formation of 2 SiH3* from Si2H6* on Mo(110) at a precoverage of 4.5 N(CH3)2 nm⁻², 1.12 nm² cell by r²SCAN+rVV10//rev-vdW-DF2 (remark: the same calculation in rev-vdW-DF2 missed its lab check on clean surfaces' barriers; the layer rearranges into a higher form than its reference, and a lower one may exist; only an estimate, as no saddle converged) => reverse reaction barrier with respect to separately adsorbed products 3.99 eV